Calculated properties

- Al(IO3)2F (space group P4bm): DFT-r2SCAN crystal density 4.47 g/cm3, E_hull (compound itself excluded from the hull) 45 meV/atom, cohesive energy 3.62 eV per atom
- sulvanite-type Cu3NbSe4: r²SCAN+rVV10 crystal density 5.63 g/cm3, E_hull (compound itself excluded from the hull) -72 meV/atom, cohesive energy 4.32 eV per atom
- tetragonal Cu2CdGeS4 (space group P-42c, tetragonal): DFT-r2SCAN crystal density 4.59 g/cm3, E_hull (compound itself excluded from the hull) 19 meV/atom, cohesive energy 3.56 eV per atom; vs measured: Cu2CdGeS4 (orthorhombic, Pmn21): density = 4.6067 g/cm³ (from X-ray cell)
- HfCuGe2 (space group P4/nmm): DFT-r2SCAN crystal density 9.97 g/cm3, E_hull (compound itself excluded from the hull) -3 meV/atom, cohesive energy 4.92 eV per atom, DOS at EF 0.36 per eV per atom
- trigonal CsLiAl2Sb2 (space group P3m1, trigonal): DFT-r2SCAN crystal density 4.02 g/cm3, E_hull (compound itself excluded from the hull) 54 meV/atom, cohesive energy 2.86 eV per atom
- hexagonal CaAuH (space group P6_3/mmc, hexagonal): DFT-r2SCAN crystal density 7.01 g/cm3, E_hull (compound itself excluded from the hull) 252 meV/atom, cohesive energy 3.08 eV per atom
- tetragonal Mo2CH (space group P4/mmm, tetragonal): DFT-PBEsol crystal density 8.99 g/cm3, DOS at EF 0.50 per eV per atom
- orthorhombic Ca5MgP4 (space group Pmn2_1, orthorhombic): r²SCAN+rVV10 crystal density 2.38 g/cm3, E_hull (compound itself excluded from the hull) 37 meV/atom, cohesive energy 3.97 eV per atom
- Sr2HfTe4 (space group Pbam): r²SCAN+rVV10 crystal density 5.91 g/cm3, E_hull (compound itself excluded from the hull) 87 meV/atom, cohesive energy 4.43 eV per atom
- UIr3 (space group Pm-3m): DFT-PBEsol crystal density 21.12 g/cm3, DOS at EF 0.85 per eV per atom
- tetragonal SrAl7P (space group I4mm, tetragonal): DFT-r2SCAN crystal density 3.06 g/cm3, E_hull (compound itself excluded from the hull) 172 meV/atom, cohesive energy 3.53 eV per atom, DOS at EF 0.41 per eV per atom
- monoclinic MgTa2O3N2 (space group C2/m, monoclinic): DFT-r2SCAN crystal density 8.04 g/cm3, E_hull (compound itself excluded from the hull) 176 meV/atom, cohesive energy 6.67 eV per atom
- tetragonal NaInTe2 (space group I4/mcm, tetragonal): r²SCAN+rVV10 crystal density 5.29 g/cm3, E_hull (compound itself excluded from the hull) -20 meV/atom, cohesive energy 2.93 eV per atom
- PtGeSb (space group P21/c): DFT-r2SCAN crystal density 10.48 g/cm3, cohesive energy 4.50 eV per atom, DOS at EF 0.019 per eV per atom
- monoclinic GeSbS2I (space group P2_1/m, monoclinic): r²SCAN+rVV10 crystal density 4.72 g/cm3, cohesive energy 3.18 eV per atom
- BaTl2Bi2 (space group P63/mmc): r²SCAN+rVV10 crystal density 8.13 g/cm3, E_hull (compound itself excluded from the hull) 139 meV/atom, cohesive energy 2.74 eV per atom, DOS at EF 0.09 per eV per atom
- cubic Cs4O (space group I-43m, cubic): DFT-r2SCAN crystal density 2.15 g/cm3, cohesive energy 1.80 eV per atom, DOS at EF 0.586 per eV per atom
- hexagonal ThIBr (space group P6_3/mmc, hexagonal): rev-vdW-DF2 crystal density 7.39 g/cm3, E_hull (compound itself excluded from the hull) 21 meV/atom, DOS at EF 0.37 per eV per atom
- cubic Cs2LiVCl6 (space group Fm-3m, cubic): r²SCAN+rVV10 crystal density 3.52 g/cm3, E_hull (compound itself excluded from the hull) 23 meV/atom, cohesive energy 3.71 eV per atom
- Ga6PbSi4 (space group R-3c): DFT-r2SCAN crystal density 5.87 g/cm3, E_hull (compound itself excluded from the hull) 326 meV/atom, cohesive energy 3.18 eV per atom, DOS at EF 0.46 per eV per atom
- orthorhombic Rb2PtAs2 (space group Cmcm, orthorhombic): r²SCAN+rVV10 crystal density 5.73 g/cm3, E_hull (compound itself excluded from the hull) -10 meV/atom, cohesive energy 3.38 eV per atom
- cubic LiMoP (space group F-43m, cubic): DFT-r2SCAN crystal density 5.02 g/cm3, E_hull (compound itself excluded from the hull) 399 meV/atom, cohesive energy 3.80 eV per atom, DOS at EF 0.66 per eV per atom
- hexagonal RhSn (space group P6_3/mmc, hexagonal): DFT-PBEsol crystal density 9.81 g/cm3, DOS at EF 0.37 per eV per atom
- rhombohedral CuI (space group R-3m, rhombohedral): r²SCAN+D4 crystal density 5.79 g/cm3, E_hull (compound itself excluded from the hull) 76 meV/atom; vs measured: CuI (marshite, F-43m): density = 5.63 g/cm³